Calculated properties

At the HSE06 hybrid DFT level, a pair made of substitutional zinc on the gallium site and a vacant gallium site in ZB GaAs (spin-polarized, total moment 2 μB at charge state 0 and 1 μB at charge state -1) (remark: the same atoms are lower as another defect; it has rearranged away from the named sites) shows a transition level above valence band (0/-1) of 0.48 eV and a transition level below conduction band (0/-1) of 0.87 eV.

According to HSE06 on r²SCAN geometries, a Ga atom (bonded to 4 O; 3.17 Å from the defect) at interstitial H (charge -1; as H on metal; nearest metals Ga at 1.7 Å, Ga at 1.8 Å, Ga at 2.7 Å, Ga at 3.2 Å and Ga at 3.2 Å) in amorphous In-Ga mixed oxide with a molar In-to-Ga ratio of 1:5 (remark: such values missed their lab check; a learned potential made the glass; usually not the lowest form at this charge) has a quadrupole coupling C_Q of ⁷¹Ga of -23.7 MHz.

At the transition-state theory with Eckart tunneling on ωB97M-V//ωB97X-D3(BJ) level, the gas-phase protolysis SiF4 + CH3CH(CH3)OH → SiF3OCH(CH3)2 + HF (remark: this method missed its lab check on rates) shows a log10 of the rate constant in cm³ molecule⁻¹ s⁻¹ (100 °C, high-pressure limit) of -24.1, a log10 of the rate constant in cm³ molecule⁻¹ s⁻¹ (200 °C, high-pressure limit) of -22.1, a log10 of the rate constant in cm³ molecule⁻¹ s⁻¹ (300 °C, high-pressure limit) of -20.8 and a log10 of the rate constant in cm³ molecule⁻¹ s⁻¹ (400 °C, high-pressure limit) of -19.8.

According to transition-state theory on PBEsol with r²SCAN+rVV10's prefactor, a single Pd adatom on the Nb(110) surface (remark: the same calculation in r2SCAN+rVV10 missed its lab check on barriers) has a rate per path of hopping in the easiest direction (25 °C) of 25000 s⁻¹, a rate per path of hopping in the easiest direction (100 °C) of 910000 s⁻¹, a rate per path of hopping in the easiest direction (250 °C) of 5.5e+07 s⁻¹ and a rate per path of hopping in the easiest direction (400 °C) of 5.3e+08 s⁻¹.

At the r2SCAN meta-GGA level, a pair made of substitutional boron on the gallium site and beryllium at an interstitial site in wurtzite GaN (charge +2, Cs symmetry, local vibrational mode: the 9th highest of 13, in a phonon gap) (remark: its lab check passed, but had no case like this) shows an isotope shift of the harmonic wavenumber (¹⁰B in place of ¹¹B at the defect's B) of 0.5 cm-1 and an isotope shift of the harmonic wavenumber (¹⁵N in place of ¹⁴N at an N 1.64 Å from the defect's Be) of -4.2 cm-1.

According to B2GP-PLYP-D3(BJ)//ωB97X-D3(BJ), dissociative electron ionisation of an isolated VCl3(NiPr2) molecule giving neutral VCl2(NiPr2), Cl⁺ and 2 outgoing electrons (remark: not checked against measurements; spin-contaminated) has a thermochemical threshold energy at 0 K of 15.58 eV.

At the TASK on r²SCAN geometries level, bulk GaP (F-43m) in which Si substitutes for 6.25% of the Ga (N_Si = 1.5×10²¹ cm⁻³) (periodic dopants in the neutral charge state, lattice vectors of the r2SCAN-relaxed undoped host, spin-orbit effects omitted) (remark: not checked against measurements) shows a Fermi level above the conduction band edge (undoped host with as many electrons in rigid bands) of 0.314 eV and a density of states at the Fermi level (undoped host with as many electrons in rigid bands) of 9.7e+21 per eV per cm³.

At the PBE0-D3(BJ)/SMD//B3LYP-D4 level, the aqueous-phase H2O2/NH3 oxidation of the Si–Si bond in a Si(SiH3)3-SiH3 cluster representing silicon (3 additional explicit water molecules, 1 M preassociated etchant, stepwise oxidation) (remark: this method missed its lab check; the change with temperature is unreliable) shows a log10 of the Eyring rate per bond in s⁻¹ (80 °C, 1 mol/L of preassociated etchant) of 1.2.

At the r²SCAN+rVV10 level, a C atom (in C2H3O2; bonded to 3 H and C) of the adsorbed product of the step OH* + AcOH → OAc* + H2O on hydroxylated wurtzite ZnO(0001) (5.6 bridging OH/nm²) (surface coverage 0.92 nm⁻²) (remark: the slab has an unscreened polarization field; the product may have lower forms) shows a bond length C-H of 1.09 Å, a bond length C-C of 1.51 Å and a height above the adsorbate-free surface's top heavy atom of 2.7 Å.

According to HSE06 on r²SCAN geometries, an H atom (neighbours Ga at 1.55 Å (which has 3 O), Zn at 1.89 Å (3 O); nearest O at 2.32 and 2.70 Å; H at 2.15 Å) at an O vacancy holding two H (charge 0; as two H on metals; the missing O was bonded to 2 Ga and 1 Zn; nearest metals Zn at 1.7 Å, Ga at 2.3 Å, Ga at 2.3 Å, Zn at 3.4 Å and Ga at 3.4 Å) in amorphous Ga-Zn mixed oxide with a molar Ga-to-Zn ratio of 1:2 (remark: such values missed their lab check, which had only other elements; a learned potential made the glass) has a quadrupole coupling C_Q of ²H of 0.081 MHz and a field-gradient asymmetry η of 0.30.

At the r²SCAN+rVV10//rev-vdW-DF2 level, the splitting of surface-bound CH3CH2OH into surface-bound CH3CH2O and H on the iridium (111) surface already carrying 1.9 cyclopentadienyl ligands per square nanometer (1.61 nm² surface supercell) (remark: the same calculation in rev-vdW-DF2 missed its lab check on clean surfaces' barriers; the layer has a lower arrangement that the search missed) shows an activation barrier from the adsorbed reactant of 0.69 eV and a reverse activation barrier from the separately adsorbed products of 0.73 eV.

At the HSE06 on r²SCAN+rVV10 geometries level, antipolar Pbca-ZrO2 with 6.25% of the host cations replaced by aluminum and 3.12% by tungsten (zero stress, one Zr29Al2WO64 special quasirandom structure (SQS)) (remark: not checked against measurements) shows a highest filled level relative to the polar Pca21 phase's (aligned at the anions) of -0.07 eV and a lowest empty level relative to the polar Pca21 phase's (aligned at the anions) of -0.08 eV.

At the r2SCAN meta-GGA level, an H-occupied O vacancy in amorphous Sn-Zn oxide with Sn:Zn = 2:1 (remark: a learned potential made the glass; not checked against measurements; in r2SCAN it would probably ionise first at some sites) shows a standard deviation over sites of the lowest single-hop barrier (charge +1, from H on metal to a hydroxyl) of 0.57 eV.

At the r2SCAN meta-GGA level, an O atom (bonded to 1 In and 3 Zn; 3.34 Å from the defect) at an O vacancy holding one H (charge +1; as H on metal; the missing O was bonded to 4 Zn; nearest metals Zn at 1.9 Å, Zn at 2.0 Å, Zn at 2.0 Å, Zn at 3.0 Å and Zn at 3.5 Å) in amorphous In-Zn mixed oxide with a molar In-to-Zn ratio of 1:3 (remark: such values missed their lab check; a learned potential made the glass) shows a quadrupole coupling C_Q of ¹⁷O of -1.93 MHz and a field-gradient asymmetry η of 0.87.

According to r2SCAN meta-GGA, bromine at an interstitial site in cubic W [Pm-3n] (most stable position, Br coordination: 5 W) has a shortest Br-W distance of 2.30 Å and a distance of Br from the nearest ideal W site of 1.79 Å.

According to HSE06 hybrid DFT, V_O + F near the interface of o-Hf0.5Zr0.5O2(100) on amorphous SiO2 (within orthorhombic-phase Hf0.5Zr0.5O2 at a distance of 0.3 Å from interface 1) (remark: one site in one model; not checked against measurements) has a binding energy (positive if bound) relative to interstitial F 5.9 Å into the amorphous SiO2 (Fermi level at the VBM of orthorhombic Hf0.5Zr0.5O2) of 2.99 eV.

According to HSE06 on r²SCAN+rVV10 geometries, polar orthorhombic (Pca21) HfO2 with Tb on 6.25% of the cation sites and compensating vacancies on 1.56% of the O sites (stress-free, one quasi-random Hf30Tb2O63 cell, uniform polarization reversal with the polar and spacer layers swapping roles) (remark: another path to the same state is lower; 4f levels left out) has a calculated band gap (at the transition state) of 5.10 eV.

According to optB88-vdW//rev-vdW-DF2, Ir(CH2CCH2)(ads) → Ir(ads) + CH2CCH2(ads) on IrSi(011) (b < a < c), Si termination, Si precoverage 16.5 nm⁻² (1.57 nm² surface supercell) (remark: this method puts whole depositions too far uphill; the surface itself rearranges) has a reaction energy (each species adsorbed separately) of -1.71 eV.

According to a collision-limit estimate on CCSD(T)//PBE0-D3(BJ), the gas-phase reaction Ta(OH) → Ta + OH (remark: not checked against measurements; spin-orbit coupling is treated only roughly; a large T1 diagnostic; the program warned about an electronic state) has a log10 of an upper bound on the high-pressure rate constant in s⁻¹ (200 °C) of -34.9, a log10 of an upper bound on the high-pressure rate constant in s⁻¹ (300 °C) of -26.1 and a log10 of an upper bound on the high-pressure rate constant in s⁻¹ (400 °C) of -19.8.

At the HSE06 hybrid DFT level, a C dangling bond (backed by three Si) with added OH near the interface of Al2O3 on 4H-SiC(0001) (distance from interface 2 1.0 Å, within 4H-SiC, (000-1) C-face in contact with Al2O3) (remark: one site in one model; involves a charge that breaks a bond of the interface's own; its depth differs with its charge) shows a net spin moment (charge state -2) of 0.00 μB.

At the r²SCAN ΔSCF on HSE06 geometries level, an added P atom (bonded to 2 Si at 2.20 to 2.21 Å with an angle of 104°; 0.4 Å into the Si from the interface) at a Si dangling bond (backed by two Si and one O) with P in place of the Si (charge -2; 0.4 Å into the Si from the interface) in a stack of HfO2-covered Si(001) (remark: atoms' shifts narrowly missed their lab check; one small model of the interface; includes a wider rearrangement of the stack) shows a core-level P 2p3/2 binding energy (from the valence band maximum of Si, calibrated to one measured line) of 126.85 eV.

According to a mean-field microkinetic model on optB88-vdW//rev-vdW-DF2 (worse than guessing on published processes), three-reactant thermal ALD of platinum on the Pt(111) facet, with a Pt(CH2CHCH2)2 dose, then an O2 dose, then a CH3OH dose (doses: 10 Pa for 2 s then 100 Pa for 10 s then 100 Pa for 10 s, with 5 s purges) (remark: this model missed its lab check; depends on steps whose barriers are unknown; the precursor already loosens a ligand as it lands; the model has no sink for the precursor's carbon, so any that stays limits growth; near this end, growth that counts as self-limited may still rise with the dose) has a lowest temperature of the ALD window (scanned from 50 to 400 °C) of 275 °C.

According to PBEsol on HSE06 geometries, Be on Al's site next to Li on Al's site in wurtzite AlN [P63mc] (charge -1, spin 1, about C1 symmetry, nucleus: N with 3 Al at 1.89 to 1.90 Å and 1 Li at 2.30 Å, 3.44 Å from the atom with the most spin) has an isotropic ¹⁴N hyperfine coupling a of 6.51 MHz, an axial ¹⁴N hyperfine coupling b (A∥ = a + 2b) of 12.0 MHz, a quadrupole coupling eQVzz/h of ¹⁴N of 3.61 MHz and a net spin on the atom (in its Voronoi cell) of 0.526 electrons.

At the rev-vdW-DF2 level, As on Se's site in free-standing monolayer PdSe2 (pentagonal) (remark: not checked against measurements) shows a formation energy when neutral (from solid As and solid Se) of 0.70 eV.

At the DD-r²SCAN level, a pair made of gold on a lattice site and carbon at an interstitial site in diamond cubic Si (spin-polarized, total moment 2 μB at charge state +1 and 1 μB at charge state 0) (remark: the same atoms are lower as another defect; the spin is unsure; such values missed their lab check) shows a relaxation energy (charge +1, from the geometry of charge 0) of 0.09 eV, a Huang Rhys factor (charge +1, from the geometry of charge 0) of 4.6, an effective phonon energy (charge +1, along the +1/0 configuration coordinate) of 20 meV, a relaxation energy (charge 0, from the geometry of charge +1) of 0.06 eV, a Huang Rhys factor (charge 0, from the geometry of charge +1) of 3.0 and an effective phonon energy (charge 0, along the +1/0 configuration coordinate) of 21 meV.

According to ωB97M-V/SMD//B3LYP-D4, the second transition state in the aqueous cleavage of the Si-C bond of SiF3-C≡CH (a cluster model of a low-k film, as made or after a plasma) by acid hydrolysis with H3O⁺ (3 further explicit waters, etchant at 1 mol/L, associative path; at this point: Si-C breaks and H transfer) has a Si-C Wiberg bond order (bond to the leaving group) of 0.41, an intrinsic atomic orbital charge on the central Si of 2.01 e and an intrinsic atomic orbital charge on the leaving C of -0.51 e.

According to r²SCAN+rVV10, the reaction GeH3CH3(g) → GeH2CH3* + H* (dissociative adsorption) at neighbouring atoms of two dimers in one row (bare Ge and bare Ge) on bare Ge(001)-2×1 surface (surface cell area 2.56 nm²) (remark: not checked against measurements) has an adsorption energy before reaction (negative if bound) of -0.57 eV and a reaction energy (from the separated reactants to the product) of -1.54 eV.

At the r²SCAN+rVV10 level, a C atom (bonded to 2 H, O and C; one of 4 alike) of intact adsorbed Hf(OEt)4 on clean Mo(110) (surface coverage 0.65 nm⁻²) shows a bond length C-H of 1.10 Å, a bond length C-O of 1.43 Å, a bond length C-C of 1.51 Å and a height above the adsorbate-free surface's top heavy atom of 3.1 Å.

According to HSE06 on r²SCAN+rVV10 geometries, wurtzite ZnO with Ca on 8.33% of the cation sites ((0001) film at 0% biaxial strain, one quasi-random Zn44Ca4O48 cell, lowest unconstrained path found for polarization reversal in 48 formula units) (remark: not checked against measurements) has a switching barrier of 50.6 meV per formula unit.

According to HSE06 hybrid DFT, oxygen vacancy near the HfO2/GaN(0001) interface (3.9 Å deep in a-HfO2 on N-face GaN (000-1), interface 2, 4 Hf neighbours, Fermi level at the GaN valence-band maximum, chemical potential from the O2 molecule) (remark: one site in one model; the defect moves or rebonds away from this site; a lower structure may be missing; not checked against measurements) has a formation energy (charge +2) of -0.83 eV.

According to HSE06 hybrid DFT, substitutional nitrogen (N_O) with additional hydrogen near the a-SiO2/a-InGaZnO4 heterointerface (3.0 Å from interface 1 on the amorphous InGaZnO4 side) (remark: one site in one model; its depth differs with its charge) has a net spin moment (charge state +4) of 0.00 μB.

According to HSE06 ΔSCF on r²SCAN+rVV10 geometries, a C atom (in C3H9Si; bonded to 3 H and Si; one of 3 alike) of reacted SiMe3(NHSiMe3) (split into C3H9Si (on O) and C3H10NSi (on Hf)) on bare monoclinic HfO2(-111) (coverage 0.76 per nm²) (remark: not checked against measurements; other products may be lower) has a core-level C 1s binding-energy shift (relative to C bonded to 3 H and Si in gaseous SiMe3(NHSiMe3)) of -0.04 eV.